Simulation summary

With r2SCAN+rVV10, we obtain for the etch step NF3(g) → F (on 3 Mo) + NF2 (on 1 Mo) (NF3 breaking its N-F bond) on Mo (110) surface, no adsorbates (A = 1.12 nm² per surface cell) a fluorine-nitrogen distance in the transition-state geometry, for the bond that breaks of 1.52 angstrom and a lower limit of the imaginary vibrational frequency at the transition state of 387 1/cm.